DFT results

| formula | case | method | remark | net Bader charge on the molecule [e] | molecular bond length [Å] | maximum atomic displacement of the glass [Å] | E_strain (glass) [eV] |
|---|---|---|---|---|---|---|---|
| amorphous SiO2 of low density | one Cl2 molecule, at one cell's lowest site, centred 3.65 Å from the nearest atom of the undisturbed glass, closest contact Cl to O 2.79 Å, at rest | r2SCAN+rVV10 | the glass is a bond-switching model | -0.02 | 1.991 | 0.02 | 0.01 |